Calculated properties

Within PBEsol, LaScS2 (R-3m) is found to have a compression modulus of 97 GPa.